[PBEsol+SOC] tetragonal Cr2As (100) (P4/nmm, tetragonal), 5.2 Å thick (remark: doubtful): surface energy = 2.05 J/m²
[PBEsol+U+SOC] ErAgTe2 (P-421m), (100) surface, 3.5 Å film (remark: doubtful: it includes the strain energy of another functional's geometry): surface energy = 0.63 J/m²